First-principles data

At the TM level, a neutral Te vacancy (site 3 of 5) in Sn2Ge4SeTe5 in Pm (24-atom cell, from the pure elements) (remark: doubtful: it includes the strain energy of another functional's geometry) shows a defect formation energy of 1.06 eV.
At the SG4 level, a (110) slab of Zr₄TiZn in P4/mmm (4.4 Å film) shows a work function of 3.82 eV.